PBEsol run on Ga4AlP2As3 (space group I-4m2, no. 119) finished: hole conductivity effective mass (directional harmonic mean) = 0.161 m_0
GLLB-SC run on PbCd2SSe2 (space group P-3m1) finished: hole conductivity effective mass (directional harmonic mean) = 0.549 m_0
PBE+D3(BJ) run on Ga3P2As (space group P3m1, no. 156), sheared by +1.5% between the [11-20] and [0001] axes finished: hole conductivity effective mass (directional harmonic mean) = 0.176 m_0
PW91 run on Li2TaSbO6 (space group R3) (remark: doubtful) finished: hole conductivity effective mass (directional harmonic mean) = 2.213 m_0
PBE+D3 run on BeS2 (space group Cccm, no. 66), (001) biaxial strain, ε = +3% finished: hole conductivity effective mass (directional harmonic mean) = 0.278 m_0
LDA run on ZrSn2S6 (space group C2/m, no. 12) finished: hole conductivity effective mass (directional harmonic mean) = 1.082 m_0
PBE+D3(BJ) run on InGaSSe (space group P3m1), -1.5% biaxial strain in the (0001) plane finished: hole conductivity effective mass (directional harmonic mean) = 0.303 m_0, strain energy = 3.940 meV per atom, ⟨σ∥⟩ (tension positive) = -1.575 GPa
GLLB-SC run on SnGe4Te5 (space group Cm, no. 8) finished: hole conductivity effective mass (directional harmonic mean) = 0.194 m_0
PBE run on Sc4InN5 (space group C2/m, no. 12) finished: hole conductivity effective mass (directional harmonic mean) = 0.524 m_0
PBE+D3 run on cubic K3Sb (space group Fm-3m), at 1 GPa (remark: doubtful) finished: hole conductivity effective mass (directional harmonic mean) = 0.523 m_0
PBEsol run on CaLuScTe2Se2 (space group P2/m, no. 10) finished: hole conductivity effective mass (directional harmonic mean) = 0.251 m_0
GFN1-xTB (tight binding) run on B1 AgCl, sheared by +3% between the [001] and [110] axes (remark: doubtful) finished: hole conductivity effective mass (directional harmonic mean) = 0.924 m_0
PBE run on W3MoO12 (space group P4, no. 75), ε_biax = -3% in the (001) plane, all other strains zero (remark: doubtful) finished: hole conductivity effective mass (directional harmonic mean) = 1.342 m_0
vdW-DF-C09 run on LuGe2TaO6 (space group Fm-3m, no. 225) finished: hole conductivity effective mass (directional harmonic mean) = 0.976 m_0
PBEsol run on anatase-type SnO2, (100) biaxial strain, ε = -1.5% (remark: doubtful) finished: hole conductivity effective mass (directional harmonic mean) = 2.953 m_0
PBE run on Rb2PtCl4 (space group P4/mmm) (remark: doubtful) finished: hole conductivity effective mass (directional harmonic mean) = 6.976 m_0
PBE+D3(BJ) run on Mg4CdS5 (space group R3m, no. 160), lattice fixed to that of Mg4CdSe5 finished: hole conductivity effective mass (directional harmonic mean) = 0.655 m_0
LDA run on Pb2HfTiO6 (space group Pmm2, no. 25) (remark: doubtful) finished: hole conductivity effective mass (directional harmonic mean) = 0.544 m_0
r2SCAN run on SiGe5N8 (space group Pm, no. 6) (remark: doubtful) finished: hole conductivity effective mass (directional harmonic mean) = 6.425 m_0
PBE run on Si3GeP4SeO (space group P1) (remark: doubtful) finished: hole conductivity effective mass (directional harmonic mean) = 0.296 m_0
PBEsol run on NaO (space group Immm, no. 71), (010) biaxial strain, ε = -1.2% finished: hole conductivity effective mass (directional harmonic mean) = 2.774 m_0
RPBE run on Zr3Si5C8 (space group P3m1) finished: hole conductivity effective mass (directional harmonic mean) = 0.372 m_0
AM05 run on In2ScAlN4 (space group Cm, no. 8), -2% strain applied along the [100] axis finished: hole conductivity effective mass (directional harmonic mean) = 1.226 m_0, strain energy = 3.053 meV per atom, uniaxial stress (tension positive) = -3.370 GPa
GLLB-SC run on BaTiO3 (space group Amm2), +1.5% biaxial strain in the (010) plane (remark: doubtful) finished: hole conductivity effective mass (directional harmonic mean) = 1.448 m_0
PBEsol run on Pb2HfZrO6 (space group I4mm), at 5 GPa finished: hole conductivity effective mass (directional harmonic mean) = 0.528 m_0
r²SCAN+rVV10+SOC run on SnGeC14 (space group P-42m, no. 111) finished: hole conductivity effective mass (directional harmonic mean) = 0.349 m_0
PBEsol run on K4AgAuSbP (space group Cm, no. 8) finished: hole conductivity effective mass (directional harmonic mean) = 1.394 m_0
PBEsol+D3(BJ) run on In3P2As (space group Cc, no. 9) (remark: doubtful: the gap is so narrow that the bands may be inverted) finished: hole conductivity effective mass (directional harmonic mean) = 0.057 m_0
PBE+D3 run on In2SeS (space group P-6m2, no. 187) finished: hole conductivity effective mass (directional harmonic mean) = 0.144 m_0
vdW-DF-cx run on TiGe3O8 (space group Immm, no. 71) finished: hole conductivity effective mass (directional harmonic mean) = 1.500 m_0
LDA run on SiS2-type BeCl2, (100) biaxial strain, ε = +2% finished: hole conductivity effective mass (directional harmonic mean) = 2.440 m_0, strain energy = 1.457 meV per atom, ⟨σ∥⟩ (tension positive) = 0.948 GPa
PBEsol run on MgZnO2 (space group P3m1, no. 156), (0001) biaxial strain, ε = +3% finished: hole conductivity effective mass (directional harmonic mean) = 0.891 m_0, strain energy = 15.96 meV per atom, ⟨σ∥⟩ (tension positive) = 7.143 GPa